{"compound": "the gas-phase reaction Al(CH3CH(CH2)CH3)2(dmap) → Al(CH3CH(CH2)CH3)2 + dmap", "system": "dmap: 1-dimethylamino-2-propoxide", "method": "a collision-limit estimate on PBE0-D3(BJ) with Lindemann falloff", "remark": "not checked against measurements", "log10 of an upper bound on the rate constant in s⁻¹ (300 °C, in 100 Pa of N2)": -27.3}
{"compound": "amorphous InGaZnO_x (In/Ga/Zn molar ratio 5/1/6)", "system": "O atom (neighbours In at 2.07 Å (which has 5 O), In at 2.16 Å (6 O), In at 2.20 Å (6 O)), quenched structure 2, no defects, broadening of 1 eV, energy axis shifted so the ZnO peak matches experiment", "method": "LAK with a full core hole on r2SCAN geometries", "remark": "not checked against measurements; a learned potential made the glass", "peak cross-section of the O K-edge absorption (1st of 3 peaks) [Mb]": 0.95, "peak cross-section of the O K-edge absorption (2nd of 3 peaks) [Mb]": 0.67, "peak cross-section of the O K-edge absorption (3rd of 3 peaks) [Mb]": 0.31}
{"compound": "the Σ99 (771)[1-10] symmetric tilt grain boundary in fcc Rh", "method": "DFT (PBEsol)", "remark": "not checked against measurements; a lower structure may exist; may depend on the cell's size", "work of separation [J/m²]": 4.55}
{"compound": "initially bare amorphous HfO2, after adsorbing 7.5 HBr per nm²", "system": "removal of one surface atom as HfBr4(g), 1.20 nm² cell", "method": "r2SCAN+rVV10", "remark": "not checked against measurements; a rebuilt layer, which a real surface needn't reach; an upper bound; one patch of a glass that a learned potential made", "removal energy (at the easiest site found, with any ligands taken from the surface) [eV]": 2.19}
{"compound": "CH2NCH2 on the (111) surface of iridium", "method": "rev-vdW-DF2", "net Bader charge on the adsorbate [e]": -0.21, "work function change on adsorption (one adsorbate per 1.03 nm²) [eV]": -0.76, "highest harmonic wavenumber of the adsorbate [cm-1]": 3043}
{"compound": "interstitial O in amorphous In-Ga oxide (In:Ga = 3:1)", "system": "at a site where it rests at charge 0 as a peroxide ion, with O bonded to In at 2.23 Å, In at 2.24 Å, and O bonded to In at 2.07 Å, In at 2.17 Å, Fermi level at the conduction band minimum, against ½O2", "method": "DD-PBE0", "remark": "a learned potential made the glass; not checked against measurements, and a related check on crystals missed; a single hole may be bound too weakly; one site in one model", "formation energy (charge -1) [eV]": 0.43}
{"compound": "single gas-phase pair of neutral He and Se atoms", "system": "lowest-energy state found, classical scattering from the repulsive branch, as a function of c.m. collision energy", "method": "scalar-relativistic Hartree-Fock", "remark": "not checked against measurements", "momentum-transfer cross section (at 100 eV) [Å²]": 1.38, "momentum-transfer cross section (at 300 eV) [Å²]": 0.682, "momentum-transfer cross section (at 1000 eV) [Å²]": 0.253, "momentum-transfer cross section (at 3000 eV) [Å²]": 0.0912}
{"compound": "HfZrO4", "space_group": "Pc", "system": "Cu substitutional on Hf, polar orthorhombic phase, Hf and Zr in alternate (001) planes, charge +1, spin 2, about C1 symmetry, nucleus: Zr with 7 O at 2.04 to 2.30 Å, 3.62 Å from the atom with the most spin", "method": "DD-PBE0 on HSE06 geometries", "remark": "not checked against measurements; this charge is never the stable one; a lower, rearranged state exists", "quadrupole coupling eQVzz/h of ⁹¹Zr [MHz]": 20.2}
{"compound": "Al single atom on defective free-standing 1H-MoS2 monolayer with a four-atom vacancy (1 Mo + 3 neighbouring S) cut from the upper side", "system": "in its adsorbed configuration, reached from the upper face", "method": "r2SCAN+rVV10", "remark": "this method missed its lab check", "height above the sheet's mid-plane [Å]": -0.16}
{"compound": "hydrogen-terminated silicon (110) with one Si-H bond per top-layer atom", "system": "etch step (*Si)(*SiH)2Si(OH) + H2O(g) + NH3(g) → (*Si)(*SiH)Si(OH)2 + *SiH2 + NH3(g) (H2O breaking the Si-Si chain bond, with NH3 as the proton's relay), cell area 1.25 nm²", "method": "HSE06-D3(BJ)//r2SCAN+rVV10 with a ωB97M-V cluster correction", "remark": "r2SCAN+rVV10 missed its lab check on barriers", "activation barrier (from the adsorbed state) [eV]": 2.44, "transition-state energy (relative to the separated reactants) [eV]": 1.60, "reverse barrier (from the adsorbed products) [eV]": 1.99}
{"compound": "aqueous-phase Si–N bond breaking by H3PO4 in silicon nitride modeled by the Si(NH2)2(OH)-N(SiH3)2 cluster", "system": "3 additional explicit water molecules, 1 M etchant, associative mechanism", "method": "B3LYP-D4/C-PCM", "remark": "this method missed its lab check; probably overstates the barrier, as another protonated group would leave first; ωB97M-V's Si-N barriers are far below those from measured etch rates", "Gibbs energy rise at 25 °C (between the two points that set ωB97M-V's barrier) [kJ/mol]": 59.8}
{"compound": "ferroelectric LiTaO3", "system": "Zn interstitial", "method": "r2SCAN with HSE06 band edges", "remark": "a lower state may be missing; the guest may have taken a host atom's site", "zero phonon line (hole capture at charge +1) [eV]": 4.95, "relaxation energy (hole capture at charge +1) [eV]": 0.65, "mean phonon energy (hole capture at charge +1) [meV]": 87, "lower bound on the Huang Rhys factor (hole capture at charge +1)": 7.4, "classical barrier to nonradiative capture (hole capture at charge +1) [eV]": 7.14, "emission width at 300 K (hole capture at charge +1) [eV]": 0.58}